First-principles data

With DFT (PBE), we obtain for fluorite-type CoSi2 (space group Fm-3m) (+3% uniaxial strain along [111], other dimensions held) (remark: without LO-TO splitting) an ω_max(Γ) of 315 cm^-1.

With PBE+U, we obtain for orthorhombic Na2MnFeO3 (space group P212121) a net magnetization of 0.14 μB per atom.

Calculations on orthorhombic PdSeS (space group Pca21) (biaxial ε_∥ = -1%, (001) plane) with rev-vdW-DF2 yield an a-axis length of 5.721 Å, a cell parameter along the b axis of 5.628 Å, a lattice parameter c of 7.568 Å, a theoretical density of 5.927 g/cm³, an avg. NN distance r_NN of 2.295 Å and a smallest first-neighbour distance of selenium of 2.272 Å.

With PBE+U, we obtain for orthorhombic Ca2CoV2O8 (space group Cmce) a largest atomic spin magnetic moment of 2.710 μB.